formula, system, method, result
fifth transition state in the aqueous cleavage of the Ge-O bond of GeF3-OSi(OH)3 (a cluster model of a silicate of Ge) by HF with H3O⁺, "3 further explicit waters, etchant at 1 mol/L, its parts already together, associative path; at this point: Ge-O breaks", ωB97M-V/SMD//B3LYP-D4, Ge-O Wiberg bond order (bond to the leaving group) 0.06; IAO charge on the central Ge atom 1.91 e; intrinsic atomic orbital (IAO) charge of the departing oxygen -0.89 e
second intermediate along the pathway by which H₃PO₄ breaks the Ge–O bond of Ge(OH)₃-OGe(OH)₃ (a cluster representing GeO₂) in water, "6 further explicit waters, etchant at 1 mol/L, associative path; at this point: adduct", ωB97M-V/SMD//B3LYP-D4, Ge-O Wiberg bond order (bond to the leaving group) 0.39; IAO charge on the central Ge atom 1.75 e; intrinsic atomic orbital (IAO) charge of the departing oxygen -0.80 e
"first saddle point for aqueous H₂O₂ cleaving the Ge-O bond of Ge(OGeH₃)₂(OH)-OGeH₃ (cluster model for GeO₂), with the O-O bond of H₂O₂ unbroken", "3 further explicit waters, etchant at 1 mol/L, associative path; at this point: Ge-O forms and 2 H transfers", ωB97M-V/SMD//B3LYP-D4, "Ge-O Wiberg bond order (bond to the leaving group) 0.67; IAO charge on the central Ge atom 1.68 e; intrinsic atomic orbital (IAO) charge of the departing oxygen -0.90 e; WBI(Ge–O, forming) 0.42"
transition state in the aqueous cleavage of the Ge-O bond of Ge(OH)3-OSiH3 (a cluster model of SiGe's oxide) by water, "no further explicit waters, etchant at 1 mol/L, direct path with no adduct; at this point: Ge-O forms, Ge-O breaks and H transfer", ωB97M-V/SMD//B3LYP-D4, "Ge-O Wiberg bond order (bond to the leaving group) 0.35; IAO charge on the central Ge atom 1.76 e; intrinsic atomic orbital (IAO) charge of the departing oxygen -0.95 e; WBI(Ge–O, forming) 0.51"